Calculated properties

We ran r2SCAN ΔSCF on an Al–H defect pair (Al$_{C}$–H$_{i}$) in cubic carbon (space group Fd$\bar{3}$m) (charge 0, atom: Al with 1 H at 1.45 Å and 6 C at 1.72 to 2.34 Å, part of the defect) (remark: such values missed their lab check, which had only other elements) and found that its Al 2p core-level shift with respect to Al_C in the -1 charge state is 2.42 eV, its initial-state term of ΔE$_B$(Al 2p) (reference: Al on the C site, defect charge -1) is 2.37 eV and its final-state contribution to the Al 2p core-level shift relative to Al on the C site in charge state -1 is 0.05 eV.